[vdW-DF3-opt1] Sc6Au5Ga [Cmmm] (remark: doubtful: it includes the strain energy of another functional's geometry): formation energy per atom = -0.82 eV atom⁻¹
[r2SCAN+rVV10] Bi2BaO4 [C2/m] (remark: doubtful: it includes the strain energy of another functional's geometry): formation energy per atom = -1.91 eV atom⁻¹